DFT results

Mo₂S₃ in P2₁/m, no. 11 by r2SCAN+rVV10 (remark: the magnetic order is undecided) -> largest atomic moment 0.10 μB, magnetisation 0.02 T, size of the spin polarisation at Fermi level 31 %, lead of parallel spins over the best other order 3 meV per magnetic atom
K₂(BF₄)F in C2/m, no. 12, spin polarisation off by r2SCAN+rVV10 -> density 2.44 g/cm³, cohesive energy 4.71 eV/atom
Cu₂IBr in Pnma, no. 62 by r2SCAN+D4 -> mean electron mass 0.28 electron masses
LiBiSe₂ in Fdd2, no. 43 by HSE06 -> calculated least direct gap 1.11 eV